Computed values

1. bare monoclinic HfO2(-111), surface O atom (bonded to 2 Hf, and to Si of the adsorbate; level with the adsorbate-free surface's top heavy atom) beside intact adsorbed SiF4, coverage 0.76 per nm²: r2SCAN ΔSCF on r2SCAN+rVV10 geometries (remark: its lab check passed, but had no case like this; at best metastable, as a reacted form is lower) O 1s binding energy (referenced to the vacuum level of the adsorbate-free surface, calibrated to one measured line) 536.35 eV, O 1s core-level shift with respect to the substrate line 0.86 eV, initial-state component of the O 1s binding energy shift with respect to the substrate line -0.04 eV, final-state term of ΔEB(O 1s) relative to the substrate peak 0.90 eV
2. wurtzite ZnO(10-10) hydroxylated to 3.0 terminal and 3.0 bridging OH plus 3.0 adsorbed H2O per nm², surface O atom (bonded to Zn, and to Si of the adsorbate; accepting an H bond from O; level with the adsorbate-free surface's top heavy atom) beside the adsorbed product of the step O-H* + SiCl4 → O-SiCl3* + HCl, coverage 0.75 per nm²: PBEsol ΔSCF on r2SCAN+rVV10 geometries (remark: its lab check passed, but had no case like this; the product may have lower forms) O 1s binding energy (referenced to the vacuum level of the adsorbate-free surface, calibrated to one measured line) 535.78 eV, O 1s core-level shift with respect to the substrate line 0.73 eV
3. hydroxylated α-Al2O3(0001) slab carrying 15.3 bridging OH groups per square nanometer of surface, surface O atom (bonded to H and 2 Al, and to Al of the adsorbate; donating 2 H bonds to O; 0.2 Å above the adsorbate-free surface's top heavy atom) beside intact adsorbed Al(NMe2)3, coverage 0.73 per nm²: PBEsol ΔSCF on r2SCAN+rVV10 geometries (remark: its lab check passed, but had no case like this) O 1s binding energy (referenced to the vacuum level of the adsorbate-free surface, calibrated to one measured line) 536.24 eV, O 1s core-level shift with respect to the substrate line 1.90 eV
4. (101) surface of α-cristobalite SiO2 with a single-silanol density of 4.9 nm⁻², O atom (in C2H3Cl2HfO2; bonded to C and Hf; one of 2 alike) of the adsorbed product of the step O-HfCl3* + AcOH → O-HfCl2(OAc)* + HCl (earlier: HfCl4 binds at O-H and loses Cl as HCl), coverage 0.61 per nm²: r2SCAN ΔSCF on r2SCAN+rVV10 geometries (remark: its lab check passed, but had no case like this; the product may have lower forms) O 1s binding energy (referenced to the vacuum level of the adsorbate-free surface, calibrated to one measured line) 538.20 eV, O 1s core-level shift with respect to the substrate line 0.22 eV, initial-state component of the O 1s binding energy shift with respect to the substrate line 0.40 eV, final-state term of ΔEB(O 1s) relative to the substrate peak -0.18 eV
5. (001)-oriented anatase TiO2 after surface hydroxylation (4.7 × 10¹⁴ terminal OH groups/cm²), surface O atom (bonded to 2 H and Ti; donating an H bond to O; 0.4 Å above the adsorbate-free surface's top heavy atom) beside reacted MeSO3H (split into CH3O3S (on Ti) and H (on O)), coverage 0.78 per nm²: r2SCAN ΔSCF on r2SCAN+rVV10 geometries (remark: its lab check passed, but had no case like this; the real surface's full reconstruction is left out; other products may be lower) O 1s binding energy (referenced to the vacuum level of the adsorbate-free surface, calibrated to one measured line) 539.26 eV, O 1s core-level shift with respect to the substrate line 3.61 eV, initial-state component of the O 1s binding energy shift with respect to the substrate line 1.26 eV, final-state term of ΔEB(O 1s) relative to the substrate peak 2.35 eV